Calculated properties

* hydroxylated α-Al2O3(0001), with 15.3 bridging OH per nm², Ta atom (in C12H29N3Ta; bonded to 3 N, and to 3 O of the surface) of the adsorbed product of the step O-H* + Ta(NtBu)(NEt2)3 → O-Ta(NtBu)(NEt2)2* + HNEt2, coverage 0.73 per nm²: r²SCAN ΔSCF on r²SCAN+rVV10 geometries (remark: not checked against measurements; the product may have lower forms; less sure for a transition metal in a compound) core-level Ta 4f7/2 binding-energy shift (relative to Ta bonded to 4 N in gaseous Ta(NtBu)(NEt2)3) -0.54 eV, initial-state part of the Ta 4f7/2 shift (relative to Ta bonded to 4 N in gaseous Ta(NtBu)(NEt2)3) 0.16 eV, final-state (screening) part of the Ta 4f7/2 shift (relative to Ta bonded to 4 N in gaseous Ta(NtBu)(NEt2)3) -0.70 eV
* clean, distorted cubic TaN(100) surface, surface Ta atom (bonded to 5 N and H, and to C of the adsorbate; 0.6 Å below the adsorbate-free surface's top heavy atom) beside intact adsorbed AlMe2(OiPr), adsorption density 0.65 nm⁻²: RPBE ΔSCF on r²SCAN+rVV10 geometries (remark: its lab check passed, but had no case like this; the thin slab distorts; the surface is metastable, as it has a lower form; the slab is probably too thin, so it may be 0.4 eV off) Ta 4f7/2 relative binding energy (substrate line set to zero) -0.18 eV